LAK ΔSCF on r2SCAN geometries run on amorphous InGaZnO4, Ga atom (with a share of the trapped electrons; neighbours O at 1.87, 1.93, 1.97 and 2.28 Å; nearest metal Ga at 2.51 Å; 1.59 Å from the defect) at an O vacancy (charge 0; the missing O was bonded to 1 In and 2 Ga; nearest metals Ga at 1.6 Å, Ga at 1.8 Å, In at 2.3 Å, Zn at 2.9 Å and Zn at 3.0 Å) (remark: not checked against measurements; a learned potential made the glass) finished: Ga 2p chemical shift in binding energy, referenced to the average of all Ga sites in the defect-free film = -0.40 eV